At the vdW-DF3-opt2 level, TaW4Mo (space group Pm) shows a calculated band gap of 0.00 eV.
Measurements on B (phase not stated) at ambient pressure find a band gap of 1.55 eV (298 K). At the DD-RSH-CAM level, alpha-rhombohedral B (under an applied pressure of 2.5 GPa) shows a calculated band gap of 2.08 eV.
According to WC, MoZr2C3 (space group P3m1) has a calculated band gap of 0.00 eV.
According to DFT (LDA), HfSnTiSe6 (space group Cm) (remark: doubtful: the gap is so narrow that the bands may be crossed or inverted) has a calculated band gap of 0.05 eV.
At the hybrid DFT (HSE06) level, MgZn4 (space group I4/m) shows a calculated band gap of 0.00 eV.
According to DD-r2SCANH, BaHSI (space group P63mc) has a calculated band gap of 6.19 eV.
According to GW (G₀W₀@r2SCAN), InAl4Sb5 (space group I-4) has a calculated band gap of 1.81 eV.
At the r2SCAN+rVV10 level, FeRhCoSi (space group F-43m) (+2% uniaxial strain along [001], other dimensions held) shows a calculated band gap of 0.00 eV.
At the r2SCAN+D3(BJ)-ATM level, BeHgS2 (space group Cm) (+1.5% biaxial strain in the (001) plane, other dimensions held) shows a calculated band gap of 1.44 eV.
At the DD-RSH-CAM level, K2SnF6 (space group P-31m) shows a calculated band gap of 13.02 eV.
According to hybrid DFT (HSE06), rhombohedral BiAlO3 (space group R3c) has a calculated band gap of 4.22 eV.
At the hybrid DFT (HSE06) level, Ca4AsS2Cl (space group I4/mmm) shows a calculated band gap of 2.24 eV.
According to hybrid DFT (HSE06), Au2HgTe2 (space group Pmmn) has a calculated band gap of 0.00 eV.
According to r2SCAN+D3(BJ)-ATM, CsRbOsO4 (space group I-4) has a calculated band gap of 1.72 eV.
At the hybrid DFT (HSE06) level, ZrNbN2 (space group Pmma) shows a calculated band gap of 0.00 eV.
At the DFT (PBEsol) level, ZnSiN2 (space group R3m) (under an applied pressure of 5 GPa) shows a calculated band gap of 0.84 eV.
At the hybrid DFT (HSE06) level, Nb3Mo3NiAl (space group Pmm2) shows a calculated band gap of 0.00 eV.
At the vdW-DF3-opt1 level, Li2TlGaTe4 (space group I-4) (+1% [001] uniaxial strain) shows a calculated band gap of 1.01 eV.
At the hybrid DFT (HSE06) level, Ta4MoW (space group Cmmm) shows a calculated band gap of 0.00 eV.
According to r2SCAN+D3(BJ)-ATM, AgZn2I5 (space group P1) (under an applied pressure of 3 GPa) has a calculated band gap of 2.61 eV.
According to hybrid DFT (HSE06), LaInS2 (space group Amm2) has a calculated band gap of 0.00 eV.
At the hybrid DFT (HSE06) level, BiFeO3 (space group R-3c) shows a calculated band gap of 2.12 eV.
According to DFT (r2SCAN), Cs4SeTe (space group R-3m) has a calculated band gap of 2.13 eV.
At the GAM level, AlGa2NAs2 (space group Imm2) (+2.25% uniaxial strain along [100], other dimensions held) shows a calculated band gap of 0.00 eV.